formula; symmetry; system; method; remark; result
HfO2:Al (Pca2₁, 6.25% cation-site substitution, 1.56% of O sites vacant for charge balance); -; σ = 0, Hf30Al2O63 SQS (one configuration), monodomain, direction 1 = longest axis, direction 3 = +P defined from the fluorite structure; LDA; not checked against measurements; "piezoelectric constant e33 -1.34 C/m²; piezoelectric constant e31 -1.27 C/m²; piezoelectric constant e32 -1.47 C/m²; piezoelectric constant e15 -0.23 C/m²; piezoelectric constant e24 0.91 C/m²"
β-Si3N4(0001) with 6.0 NH2 and 6.0 NH per nm²; -; "surface N atom (bonded to 2 H and Si, and to Hf of the adsorbate; 0.1 Å above the adsorbate-free surface's top heavy atom) beside the adsorbed product of the step N-Hf(NH2)(NMe2)2* + NH3 → N-Hf(NH2)2(NMe2)* + HNMe2 (earlier: Hf(NMe2)4 binds at N-H and loses NMe2 as HNMe2, then NH3 replaces the grafted group's NMe2 with NH2, releasing HNMe2), coverage 0.67 per nm²"; r2SCAN+rVV10; the product may have lower forms; "shortest bond length N-H 1.01 Å; longest bond length N-H 1.02 Å; bond length N-Si 1.76 Å; bond length N-Hf (to the adsorbate) 2.52 Å"
an extra Al atom in borosilicate glass with four B to 15 Si; -; charge +1, Fermi level at mid-gap, mean over cells' lowest sites; DD-PBE0 on r2SCAN geometries; "not checked against measurements; the glass is a bond-switching model"; solution energy (against a free Al atom) -2.59 eV
α-cristobalite SiO2(101) slab terminated by 4.9 single Si–OH groups per nm² of surface; -; "etch step (*O)2SnF2 + HF(g) + H2O(g) → (*O)SnF3···*OH + H2O(g) (HF adding across the Sn-O back bond, with H2O as the proton's relay; once the site has reacted with 1 HF; Sn in place of the reacting Si atom; the site also has a dative bond to *OH), A_cell = 1.63 nm²"; rev-vdW-DF2//r2SCAN+rVV10; "not checked against measurements; a lower adsorbed state, with the proton already passed, may exist"; co-adsorption energy of both molecules before reaction (negative if bound) -1.34 eV
gas-phase ion-pair formation e⁻ + NEtMe2 → NEtMe⁺ (rearranged) + CH3⁻ + e⁻; -; parent molecule: ethyldimethylamine; r2SCAN-D4//ωB97X-D3(BJ); not checked against measurements; thermochemical threshold energy at 0 K 8.34 eV
wz-CoO(0001) with 5.7 bridging OH nm⁻², as a model of the native oxide on cobalt; -; "reaction C6H6N* + H2O → aniline + OH* at a full inhibitor layer of aniline (bound by aniline + OH* → C6H6N* + H2O; 3.6 per nm²), in-plane cell area 1.40 nm²"; rev-vdW-DF2//r2SCAN+rVV10; "r2SCAN+rVV10 missed its lab check on layers' densities and losses; includes a rearrangement of the surface; this method nearly closes the oxide's gap"; activation barrier (from the adsorbed state) 0.25 eV
Si; Fd-3m; Si PKA, PKA bonded to 4 Si, 144-atom supercell, T = 0 K, recoil about 3° off [-1-1-1] and 69° from the direction to a bonded neighbor, impact parameter 2.0 Å with the Si atom 4.0 Å ahead, single trajectory at a PKA energy of 10.9 eV; PBEsol on r2SCAN geometries; not checked against measurements; potential energy over the perfect crystal's (at the trajectory's highest frame) 8.11 eV
a (110) superlattice of rutile TiO2 and SnO2; -; 2 and 1 cation planes in turn, stress-free, space group P2/m, the ideal rutile cell's axes a ≤ b, single domain at 0 K and fixed strain; r2SCAN+rVV10 with PBEsol's Born charges and ε∞; "this method missed its lab check; the rutile cell can't hold a distortion that may lower it; undoped rutile TiO2 comes out much too soft"; "mean static permittivity 145; static permittivity normal to the layers 32.9; static permittivity along a 30.0; static permittivity along b 27.8; static permittivity along c 376"